First-principles data

GaMgNi2 [P42/mmc] by r2SCAN meta-GGA (remark: doubtful) => energy relative to the Fm-3m ordering 19.23 meV per atom
AgF6Hf [P4/mmm], ordering with P4/mmm symmetry, 67% of pairs unlike by DFT-LDA (remark: doubtful: it includes the strain energy of another functional's geometry) => energy relative to the Fm-3m ordering -15.44 meV per atom